First-principles data

Q: What does r2SCAN give for B7AlN8 (P3m1, trigonal)?
A: The atomic volume is 6 A^3/atom.